DFT results

Y₆N₅F in C2/m, biaxial ε_∥ = -1%, (001) plane by r2SCAN → DOS near E_F (about ±0.4 eV) 0.200 states/eV per atom, energy relative to the unstrained structure 3.202 meV per atom, average in-plane stress (tensile positive) -3.333 GPa
Cr₃Pt₅ in P4/mmm by r²SCAN+rVV10 → formation energy -0.3 eV per atom
Pd₃Al₅ in Pmmm, in the Ag₃Al₅ lattice by PBEsol → DOS near E_F (about ±0.2 eV) 0.375 states/eV per atom
CaLuSi₂ in Amm2 by PBEsol → B_0 78 GPa
RbKH₂S₂O₆ in P1, [001] axis strained uniaxially by -3% by HSE06 → calculated smallest valence-to-conduction band gap at the same k-point 6.532 eV, energy relative to the unstrained structure 1.265 meV per atom, uniaxial stress (tension positive) -0.742 GPa
HfZrSnS₃Se₃ in Cm by r²SCAN+D3(BJ) → average electron effective mass 0.58 m0
Zr₅Ru₄In in P4/mmm by r²SCAN+SOC (remark: doubtful) → DOS near E_F (about ±0.2 eV) 0.326 states/eV per atom
La3Ru2Al3 in C2/m by HSE06 (remark: doubtful: it includes the strain energy of another functional's geometry) → formation energy -0.5 eV per atom